Calculated properties

| Crystal | Symmetry | Theory | Calculated maximum gap around the Fermi energy [eV] | Calculated E_gap (HOMO-LUMO) [eV] | expt. |
|---|---|---|---|---|---|
| Ba3MoO6 | C2/m, No. 12 | r2SCAN+rVV10 | 2.342 | 2.342 | - |
| tantalum pentoxide | Cmmm, No. 65 | r2SCAN | 2.636 | 2.636 | Ta2O5 (phase not stated): band gap 4.2 eV (300 K) |